Calculated properties

gas-phase silylation Cu(dmap)2 + Si2H6 → Cu(SiH3)(dmap) + SiH3OCH(CH2N(CH3)2)(CH3), dmap: 1-dimethylamino-2-propoxide
functional: ωB97X-D3(BJ)
Cu-O distance (reacting bond in the first reactant): 1.88 Å
Cu-O Mayer bond order (reacting bond in the first reactant): 1.17
Hirshfeld charge on the Cu in the first reactant: 0.57 e
Si-Si distance (reacting bond in the second reactant): 2.33 Å
Si-Si Mayer bond order (reacting bond in the second reactant): 0.95
Hirshfeld charge on the Si at the reaction site in the second reactant: 0.2 e